Computed values

crystal & space group & system & functional & remark & result \\
\hline
Janus SnSSe & P3m1 & +1.2% biaxial strain in the (0001) plane & PBEsol+D3(BJ) & - & ΔE vs. the undeformed cell 2.453 meV/atom; average in-plane normal stress (+ tensile, − compressive) 1.481 GPa \\
ordered Mg0.5Zn0.5Te & R3m & -1% uniaxial strain parallel to [11-20] & DFT-PBEsol & - & ΔE vs. the undeformed cell 0.478 meV/atom; uniaxial stress (tension positive) -0.479 GPa \\
Hf3ZrC4 & R-3m & -1.5% uniaxial strain along [0001] & PET-OMat-S (machine-learned potential) & - & ΔE vs. the undeformed cell 3.260 meV/atom; uniaxial stress (tension positive) -5.545 GPa \\
Ni5Pt4Fe2Mn & Pmmm & -1% uniaxial strain parallel to [100] & SevenNet-l3i5 (machine-learned potential) & - & ΔE vs. the undeformed cell 0.547 meV/atom; uniaxial stress (tension positive) -1.329 GPa \\
AlGa2PAs2 & P3m1 & -1% equibiaxial strain in (0001) & MACE-MPA-0 (machine-learned potential) & - & ΔE vs. the undeformed cell 2.340 meV/atom; average in-plane normal stress (+ tensile, − compressive) -1.681 GPa \\
HfZr2Ti3N6 & C2/m & -0.5% biaxial strain in the (001) plane & PET-OMat-S (machine-learned potential) & - & ΔE vs. the undeformed cell 0.838 meV/atom; average in-plane normal stress (+ tensile, − compressive) -2.465 GPa \\
SiZrO4 & I-4m2 & -3.6% equibiaxial strain in (001) & DFT-PBE & - & ΔE vs. the undeformed cell 29.41 meV/atom; average in-plane normal stress (+ tensile, − compressive) -11.48 GPa \\
SrKCO3F & P-6m2 & +4.5% uniaxial strain parallel to [0001] & PBE+D3(BJ)-ATM & - & ΔE vs. the undeformed cell 8.262 meV/atom; uniaxial stress (tension positive) 3.362 GPa \\
orthorhombic ZnSiN2 & Pna21 & under uniaxial strain of -3% in the [001] direction, other dimensions fixed & PET-MAD-S 1.6 (machine-learned potential) & - & ΔE vs. the undeformed cell 12.75 meV/atom; uniaxial stress (tension positive) -13.38 GPa \\
ordered Ga0.25Al0.75N & P-43m & -1% equibiaxial strain in (001) & DFT-r2SCAN & - & ΔE vs. the undeformed cell 1.589 meV/atom; average in-plane normal stress (+ tensile, − compressive) -3.040 GPa \\
SnTiBa2O6 & Fm-3m & -2.4% equibiaxial strain in (001) & rigid-ion Morse (force field) & - & ΔE vs. the undeformed cell 12.69 meV/atom; average in-plane normal stress (+ tensile, − compressive) -6.600 GPa \\
ordered W0.5Mo0.5Se2 & Pmmn & -4.5% uniaxial strain parallel to [001] & PBE+D3(BJ) & - & ΔE vs. the undeformed cell 25.26 meV/atom; uniaxial stress (tension positive) -9.343 GPa \\
ReWO6 & P4/mmm & +3% equibiaxial strain in (110) & DFT-PBE & doubtful & ΔE vs. the undeformed cell 30.37 meV/atom \\
WMo3Te8 & Pmm2 & +2% biaxial strain in the (010) plane, other dimensions held & rVV10 & doubtful & ΔE vs. the undeformed cell 9.219 meV/atom \\
WNb6C2N5 & P3m1 & +0.5% equibiaxial strain in (0001) & MACE-MPA-0 (machine-learned potential) & - & ΔE vs. the undeformed cell 1.004 meV/atom; average in-plane normal stress (+ tensile, − compressive) 2.918 GPa \\
2H-SnS2 & P-3m1 & +1% uniaxial strain along [1-100] & PBEsol+D3 & - & ΔE vs. the undeformed cell 0.791 meV/atom; uniaxial stress (tension positive) 1.151 GPa \\